Simulation summary

Calculations on MoNbCN (P3m1) with PET-OMAD-S (machine-learned potential) (remark: without LO-TO splitting) yield a highest phonon wavenumber at q = 0 (without LO–TO splitting) of 704 1/cm.

Calculations on NiClI (R3m) with DFT (LDA) (remark: without LO-TO splitting) yield a highest phonon wavenumber at q = 0 (without LO–TO splitting) of 232 1/cm.

With PET-OMat-S (machine-learned potential), we obtain for BiCoTi (F-43m) (on the lattice of ZrCoBi) (remark: without LO-TO splitting) a highest phonon wavenumber at q = 0 (without LO–TO splitting) of 184 1/cm.

Calculations on Ga2In3Pt3 (Pmm2) with PET-OMat-S (machine-learned potential) (remark: without LO-TO splitting) yield a highest phonon wavenumber at q = 0 (without LO–TO splitting) of 232 1/cm.